Calculated properties

wurtzite AlN (P63mc), Zn on Al's site next to interstitial H, in its lowest form at each charge by HSEsol (remark: the pair may not be bound; not checked against measurements) → lowest principal value of the defect elastic dipole, q = -2, Fermi energy at the valence-band maximum (expansion positive) 1.4 eV, elastic dipole tensor, middle principal component, q = -2, E<sub>F</sub> at VBM, positive if the defect expands the lattice 16.5 eV, elastic dipole tensor, max. principal value (q = -2, E<sub>F</sub> at VBM, > 0 for expansion) 16.7 eV
gaseous CF3CH2OCF2CHF2, name: 1,1,2,2-tetrafluoroethyl 2,2,2-trifluoroethyl ether by ωB97M-V without VV10//ωB97X-D3(BJ) → electric dipole moment 0.95 D, mean static electronic polarizability ⟨α⟩ 9.19 Å3
the reaction TiCl4* + AlH3* → AlH3Cl* + TiCl3* on Al-terminated γ-TiAl(110) by rev-vdW-DF2 (remark: this method puts whole depositions too far uphill; a bond is so stretched that an adsorbate may be little more than its pieces) → reaction energy with each species adsorbed separately -0.12 eV
gaseous ZnCl(dmp)⁺, doublet, cation of: chloro(3-dimethylaminopropyl)zinc by ωB97X-D3(BJ) → vibrational zero-point energy 4.604 eV